Calculated properties

PBE run on RuAl2 (space group P-3m1), (10-10) surface, 19.8 Å film finished: density of states within about 0.2 eV of the Fermi level = 0.603 states/eV per atom
PBE run on ZrN, (10-10) film, about 8 Å thick finished: density of states within about 0.2 eV of the Fermi level = 0.396 states/eV per atom
PBE run on Ge2MoSi2W(010) (space group Cmmm, #65), slab thickness = 8.1 Å finished: density of states within about 0.2 eV of the Fermi level = 0.446 states/eV per atom
PBEsol run on omega-Zr (space group P6/mmm), (0001) surface, 14.5 Å film finished: density of states within about 0.2 eV of the Fermi level = 1.098 states/eV per atom
r2SCAN+SOC run on HfNZr(100) (space group Pmn21, #31), slab thickness = 4.9 Å finished: density of states within about 0.2 eV of the Fermi level = 0.875 states/eV per atom
PBEsol run on C5Mo6(110) (space group C2/m, #12), slab thickness = 4.4 Å finished: density of states within about 0.2 eV of the Fermi level = 0.812 states/eV per atom
PBEsol run on CoFeNi(100) (space group I4mm, #107), slab thickness = 6.1 Å finished: density of states within about 0.2 eV of the Fermi level = 1.026 states/eV per atom, spin polarisation near the Fermi level = -66.94 %, largest spin moment on one atom = 2.842 μB
RPBE run on bcc iron (space group Im-3m, #229) finished: density of states within about 0.2 eV of the Fermi level = 0.913 states/eV per atom, mean Fermi velocity = 4.188 10⁵ m/s, spin polarisation near the Fermi level = 47.49 %, largest spin moment on one atom = 2.164 μB; vs lab value: ordered moment 2.18 μB (for Fe, net of 3d and 4s parts, neutron diffraction)